With DFT-HSE06, we obtain for the (1 1 0) face of Ti₂MoAu (space group P4/mmm) (4.5 Å thick film) (remark: doubtful: it includes the strain energy of another functional's geometry) a surface energy σ of 2.00 J m⁻².
Calculations on the (1 1 0) face of WCoPt (space group Imm2) (10.9 Å thick film) with mBEEF (remark: doubtful: it includes the strain energy of another functional's geometry) yield a surface energy σ of 2.42 J m⁻².
Calculations on H substituting for O (site 1 of 3) in SiO2 (space group Ama2) (1 in 32) with DD-PBE0 yield a calculated gap between the highest occupied and lowest unoccupied levels of 4.945 eV, a net magnetic moment of the simulation cell (spin only) of 1 μ_B and a maximum spin magnetic moment on a single atom of 0.101 μ_B.
Calculations on the (1 0 0) face of SrMgPt₂Zn (space group I4̄m2) (4.2 Å thick film) with DFT-HSE06 (remark: doubtful: it includes the strain energy of another functional's geometry) yield a surface energy σ of 0.98 J m⁻².
Calculations on the neutral In vacancy (V_{In}) (site 3 of 4) in In₇As₅Sb₂ (space group Immm) (28-atom simulation cell, with respect to the elemental phases) with PET-OMat-S (machine-learned potential) yield an energy of formation of 1.21 eV.
Calculations on Sr₂Au₆Ga₃ (space group R3̄c) with DFT-r2SCAN yield a lattice parameter a of 8.496 Å and a c of 21.86 Å.
Calculations on the (1 0 0) face of HfTaC₂ (space group P4/nmm) (9.6 Å thick film) with optB88-vdW (remark: doubtful: it includes the strain energy of another functional's geometry) yield a surface energy σ of 3.69 J m⁻².
With MACE-MPA-0 (machine-learned potential), we obtain for Te at the Nb position (Te_{Nb}) in fergusonite gadolinium orthoniobate (1 of 4 replaced) a substitution energy E_sub of 6.32 eV.
With DFT-r2SCAN, we obtain for neutral Ga on the Y site (Ga_{Y}) in YRh₄NiGa₂ (space group P4/mmm) (32-atom simulation cell, with respect to the elemental phases) an energy of formation of 0.77 eV.
With r²SCAN+D3(BJ), we obtain for Ca at the Y position (Ca_{Y}) (next to 4 Au and 4 Ga) in Y₃Au₂Ga (space group P4/mmm) (1 of 12 replaced) a density of electronic states g(E) within roughly 0.4 eV on either side of the Fermi level of 0.530 states/eV per atom.
Calculations on the (1 1 1) face of Rh₆Al₂B (space group Fm3̄m) (9.0 Å thick film) with optB88-vdW (remark: doubtful) yield a density of electronic states g(E) within roughly 0.2 eV on either side of the Fermi level of 0.704 states/eV per atom.
Calculations on the (100) surface of Pt3Pd7 (space group C2/m) (20.6 Å film) with DFT-r2SCAN yield a density of electronic states g(E) within roughly 0.2 eV on either side of the Fermi level of 1.864 states/eV per atom.
Calculations on Pb at the Ti position (Pb_{Ti}) in NiAs-type titanium(II) selenide (1 of 18 replaced) with DFT-r2SCAN yield a density of electronic states g(E) within roughly 0.4 eV on either side of the Fermi level of 0.738 states/eV per atom.
With PBEsol+DMFT, we obtain for Cu₂PtNiAl₄ (space group P4/mmm) a calculated band gap E_g of 0.00 eV.
Calculations on Pb at the W position (Pb_{W}) in WGe₂ (tungsten digermanide) (space group I4/mmm) (x_Pb = 20%) with OFR2 yield a density of electronic states g(E) within roughly 0.4 eV on either side of the Fermi level of 0.377 states/eV per atom.
Calculations on La₈SiGe₇ (space group Cm) with DFT-PBEsol yield a V/N of 25.8 Å^3/atom.
With DFT-HSE06, we obtain for the (112̄0) face of Mg₂Cd₂S₃Te (space group P3m1) (10.5 Å thick film) a calculated band gap E_g of 2.31 eV.
With SOGGA, we obtain for a neutral O interstitial defect (Oᵢ) in Ru₃PtNi₃Ge₄ (space group P3m1) (33-atom host supercell) a density of electronic states g(E) within roughly 0.4 eV on either side of the Fermi level of 0.672 states/eV per atom.
With PBEsol+D3(BJ), we obtain for the (110) surface of HgZnO2 (space group I-42d) (7.0 Å film) a CBM depth below vacuum of 4.79 eV.
Calculations on YAuO (space group P4/nmm) with SG4 yield a calculated band gap E_g of 0.00 eV.
With DFT-r2SCAN, we obtain for C at the N position (C_{N}) in Ba₂IrAgN (space group P4/mmm) (1 of 6 replaced) a density of electronic states g(E) within roughly 0.4 eV on either side of the Fermi level of 0.379 states/eV per atom.
Calculations on Bi substituting for Si (next to 5 Si, 4 Ta and 1 W) in TaWSi4 (space group C2/m) (1 in 24) with PET-OMAD-S (machine-learned potential) yield a substitution energy E_sub of 3.33 eV.
With DFT-PBEsol, we obtain for the (010) surface of Ta4Pd (space group Fmmm) (9.0 Å film) a surface energy σ of 2.48 J m⁻².
Calculations on the (1 1 0) face of HfFeIrGa (space group F4̄3m) (8.7 Å thick film) with MS0 yield a density of electronic states g(E) within roughly 0.2 eV on either side of the Fermi level of 0.589 states/eV per atom, a near-E_F spin polarization of -6.43 % and a maximum spin magnetic moment on a single atom of 2.452 μ_B.
With DFT-HSE06, we obtain for Na at the Ge position (Na_{Ge}) in half-Heusler TiPtGe (space group F4̄3m) (1 of 8 replaced) (remark: doubtful: the moment doesn't fit the electron count, so bands are partly filled on this k-mesh) a calculated widest gap in the density of states around E_F of 0.451 eV, a calculated gap between the highest occupied and lowest unoccupied levels of 0.000 eV, a net magnetic moment of the simulation cell (spin only) of 1.25 μ_B and a maximum spin magnetic moment on a single atom of 0.417 μ_B.
With HSEsol, we obtain for the (0 0 1) face of MoGe₂O₆ (space group C2/c) (10.6 Å thick film) (remark: doubtful: this k-mesh is coarse for a metal) a CBM depth below vacuum of 4.71 eV.
With DFT-HSE06, we obtain for Pb at the Bi position (Pb_{Bi}) in Sr₄BiP₂ (space group I4̄2d) (1 of 4 replaced) a density of electronic states g(E) within roughly 0.4 eV on either side of the Fermi level of 0.382 states/eV per atom.
Calculations on In substituting for Ta (site 1 of 2) in Ta2CrSe4Te2 (space group P3m1) (1 in 8) with PBEsol+DMFT yield a largest persistent d-electron local moment in the paramagnet of 2.430 μ_B and a largest instantaneous d-shell magnetic moment of 2.966 μ_B.
Calculations on Au at the Al position (Au_{Al}) in Mn₂CoAl (space group F4̄3m) (x_Au = 25%) with PBEsol+DMFT yield a largest persistent d-electron local moment in the paramagnet of 3.394 μ_B and a largest instantaneous d-shell magnetic moment of 3.591 μ_B.
Calculations on neutral Y on the Sb site (Y_{Sb}) in YPd₄Sb₂ (space group P4₂/mnm) (28-atom simulation cell, with respect to the elemental phases) with DFT-PBEsol yield an energy of formation of 0.60 eV.
With N12, we obtain for the (0 1 0) face of VW₄Si₁₀ (space group Fmmm) (7.8 Å thick film) (remark: doubtful: it includes the strain energy of another functional's geometry) a surface energy σ of 3.01 J m⁻².
With vdW-DF-cx, we obtain for Ba₂LaTaO₆ (space group R3̄) a calculated widest gap in the density of states around E_F of 3.634 eV and a calculated gap between the highest occupied and lowest unoccupied levels of 3.634 eV.